DFT results

According to r2SCAN+D4, a (001)-oriented surface of Ta₂Te₃ (#12) has a work function of 4.78 eV.

At the r2SCAN+D4 level, PoTe₂ (#164) shows a total magnetic moment per atom of 0.00 μB/atom.

At the DFT-r2SCAN level, Ca₃Hf₅C₅O₃ (#129) shows a total magnetic moment per atom of 0.00 μB/atom.

At the r2SCAN+rVV10 level, K2HfGeO5 (Cmcm) shows an energy relative to competing phases of -38 meV atom⁻¹.

According to DFT-PBEsol, thallium niobate (#99) has an incompressibility of 58 GPa.

According to DFT-HSE06, LaSiAsO₆ (#149) has a computed lowest direct bandgap of 6.50 eV and a computed band gap in the presence of spin-orbit coupling of 6.18 eV.

At the DFT-r2SCAN level, EuPd₃O₄ (#223) shows an enthalpy of formation of -1.41 eV atom⁻¹.

At the DFT-HSE06 level, CsSe4S5 (P-1) shows a computed lowest direct bandgap of 1.98 eV.

At the r2SCAN, harmonic level, MoGeSi (#62) shows a lowest optical phonon frequency ω_opt(Γ) in r2SCAN (< 0 if imaginary) of 147 cm⁻¹, a highest Γ-point phonon frequency without LO-TO splitting (r2SCAN) of 387 cm⁻¹, a lowest wavenumber of the cell-doubling phonons calculated with r2SCAN (negative if imaginary) of 94 cm⁻¹, a largest imaginary phonon frequency (r2SCAN, given as negative, 0 if none) of 0 cm⁻¹, a r²SCAN maximum phonon frequency ω_max of 393 cm⁻¹ and an average phonon frequency ⟨ω⟩ calculated with r2SCAN of 238 cm⁻¹.

At the DFT-PBEsol level, a (202̄3)-oriented surface of MAX-phase chromium aluminum carbide (spin polarisation off) shows a surface energy of 2.59 J/m^2.

According to r2SCAN+rVV10, CuMg₂ScTe₄ (#82) has a shear modulus μ of 12 GPa and a Young's modulus of elasticity of 32 GPa.

According to DFT-HSE06, CsRa3TaO6 (R-3c) has a computed lowest direct bandgap of 4.25 eV.

According to DFT-r2SCAN, AlIr₂O₆ (#65) has a total magnetic moment per atom of 0.02 μB/atom.

At the DFT-HSE06 level, TlBaSnTaO₆ (#216) shows a computed bandgap energy of 3.28 eV.

At the r2SCAN+rVV10 level, V3Te2Br4 (P-3m1) shows a volume of 25.5 Å³ per atom.

At the r2SCAN+U level, potassium cuprate(III) (#63) shows an enthalpy of formation of -1.14 eV atom⁻¹.

At the r2SCAN+U level, BeNiAl4O8 (P63mc) shows a maximum local magnetic moment of 1.71 Bohr magnetons, a magnetic polarization J of 0.00 T and an energy of the lowest non-ferromagnetic order relative to the ferromagnetic state of -3 meV per magnetic atom.

At the DFT-r2SCAN level, a (100)-oriented surface of Cd₂ZnO₃ (#44) shows a valence band maximum below the vacuum level of 5.75 eV.

At the r2SCAN+U level, Li₂Ni₂Mo₃O₁₂ (#2) shows a volume of 13.3 Å³ per atom.

According to r2SCAN+rVV10, ZnGa₃Ge₂As₃Te (#164) has an enthalpy of formation of -0.28 eV atom⁻¹.

According to DFT-PBEsol, ZrTa2SnC2 (R-3m) has an enthalpy of formation of -0.67 eV atom⁻¹.

According to DFT-r2SCAN, LaPt₃Be₂ (#65) has a density of 12.56 g/cc, an energy relative to competing phases of 170 meV atom⁻¹, a cohesion energy of 5.61 eV atom⁻¹ and a DOS at E_F of 0.39 per eV per atom.

At the DFT-r2SCAN level, Ir₃BeSi₂ (#164) shows a total magnetic moment per atom of 0.15 μB/atom.

According to DFT-r2SCAN, Fe₂CoRu (#225) has a total magnetic moment per atom of 2.25 μB/atom.